DFT results

Q: What does rev-vdW-DF2 give for an ordered monolayer of the phosphonic acid C6H7O3P (R-PO(OH)2 → RPO3H* + H*, R = phenyl, H* on a surface anion) on uncovered (110) surface of SnO2 with the rutile structure (coverage 2.33 molecules nm⁻², 1 per surface cell) (remark: this kind of calculation missed its lab check; sensitive to the slab's thickness; such changes were mostly too negative; protons moved, so the layer isn't quite the equation's product)?
A: The coating-induced work function change Δφ from the vacuum level shift under flat-band conditions is -1.41 eV.

Q: What does r2SCAN give for an In atom (bonded to 6 O; 3.67 Å from the defect) at an O vacancy holding two H (charge 0; as two H on metals; the missing O was bonded to 4 In; nearest metals In at 2.1 Å, In at 2.2 Å, In at 2.4 Å, In at 2.6 Å and In at 3.8 Å) in amorphous In-Ga-Zn oxide (In:Ga:Zn = 3:1:1) (remark: not checked against measurements; a learned potential made the glass; the structure isn't a minimum in HSE06; with the core hole its sign may differ)?
A: The In 1s XPS binding energy shift (initial-state approximation) referenced to the mean of all In sites in the defect-free film is 0.01 eV and the defect-induced initial-state shift in the In 1s binding energy of the same atom is -0.13 eV.

Task: estimate the HSE06 ΔSCF on r2SCAN+rVV10 geometries result for an N atom (in C8H24N4Ta; bonded to 2 C and Ta, and to Ti of the surface; one of 3 alike) of the adsorbed product of the step Ta(NMe2)5 → Ta(NMe2)4* + NMe2* on TiO2(101) (anatase, clean surface) (coverage 0.86 × 10¹⁴ cm⁻²) (remark: not checked against measurements; the product may have lower forms).
Answer: N 1s binding energy shift with respect to N bonded to 2 C and Ta in gaseous pentakis(dimethylamido)tantalum, average of 5 such atoms 0.83 eV

Q: What does HSE06-D3(BJ)//r2SCAN+rVV10 give for the reaction Cl* + H* → HCl(g) (recombinative desorption) at two top atoms that face each other across a trough (Ge-Cl and Ge-H) on H-terminated Si(110) except at the reaction site (surface supercell of 1.25 nm²) (remark: not checked against measurements)?
A: The energy of reaction to the separated products is 2.45 eV.

Q: What does r2SCAN with a full core hole give for an O atom (neighbours Zn at 1.95 Å (which has 4 O), Zn at 1.97 Å (4 O), In at 2.17 Å (5 O), In at 2.48 Å (6 O)) in In-Zn-O in the amorphous phase (In:Zn at. ratio 1:2) (no defects, quench #6, broadening = 1 eV, energy calibrated to expt. ZnO peak) (remark: not checked against measurements; a learned potential made the glass)?
A: The O K-edge absorption cross section at the 1st of 2 peaks is 0.84 Mb and the σ_peak (O K-edge, 2nd of 2 peaks) is 0.79 Mb.

Task: estimate the r2SCAN+rVV10 result for one Se atom on isolated graphene with one C6 ring removed and the dangling bonds of its 6 rim carbons each saturated by one H (in its as-landed position) (remark: within the noise).
Answer: fixed-sheet ν̃_harm of the 3rd highest guest mode 94 1/cm

Task: estimate the HSE06 result for interstitial O near the interface of amorphous ZrO2 on amorphous SiO2 (0.6 Å into the amorphous ZrO2 from interface 1, bonded to 2 O at charge +2, bonded to 2 Si + 1 Zr at charge -2) (remark: one site in one model; includes a wider rearrangement of the stack; the defect moves or rebonds away from this site; not converged with the cell's size; its depth differs with its charge; this method missed its lab check).
Answer: spacing of the (q/q−1) and (q+1/q) charge transition levels, U_eff = ε(q/q−1) − ε(q+1/q), at q = 0 0.73 eV

Task: estimate the r2SCAN ΔSCF result for a metal with a share of the trapped electrons at interstitial H (charge -1; with two electrons trapped on metals) in InGaZnO4 in a low-density amorphous state at 5.24 g/cm³ (remark: not checked against measurements; a learned potential made the glass; without the cell's charged background, about 0.2 eV higher per unit of positive charge; some sites may ionize in a larger cell; some sites aren't minima in HSE06; most sites include a lasting rearrangement of the glass; most sites are probably less stable than at charge +1).
Answer: site-averaged In 3d CLS (37 In sites, site BE minus mean In BE in the defect-free film) -0.38 eV, In 3d binding energy minus its mean value in the defect-free film (minimum over 37 In sites) -1.25 eV, maximum ΔE_B(In 3d) over 37 In-occupied sites, referenced to the mean for In in the defect-free film 0.40 eV and average In 3d chemical shift for indium bonded to 4 O (14 sites, relative to the mean indium binding energy in the defect-free film) -0.40 eV